Simulation summary

| Compound | System | Method | Remark | Bader charge of Al (ground state) [e] | Bader charge of Al (with the core hole, counting its charge) [e] |
|---|---|---|---|---|---|
| α-Al2O3 (0001) (hydroxylated, bridging OH: 15.3 nm⁻²) | surface Al atom (bonded to 5 O; 1.4 Å below the adsorbate-free surface's top heavy atom) beside intact adsorbed TaCl5, coverage 0.73 per nm² | r²SCAN on r²SCAN+rVV10 geometries | a bond of the surface opens | 2.50 | 2.96 |